| compound | system | theory | remark | result |
|---|---|---|---|---|
| N in fcc Ir at the Σ = 11 symmetric tilt boundary, GB plane (113), rotation axis [1-10] | solute coverage of one atom per 0.86 nm² | r2SCAN | not checked against measurements | free-surface segregation energy from an interstitial site in bulk Ir (negative if bound), solute left where the cleavage finds it -3.37 eV |
| B segregant at the N-terminated Ir(111)/TiN(111) coincidence interface | solute coverage 1 atom per 1.02 nm², 16:13 coincidence cell, 13.9° rotation, TiN strained 0.8% and 0.8% | r2SCAN | not checked against measurements; an idealized interface, with no sites tried inside the TiN | free-surface segregation energy from an interstitial site in bulk Ir (negative if bound), solute on the Ir fracture surface -2.00 eV |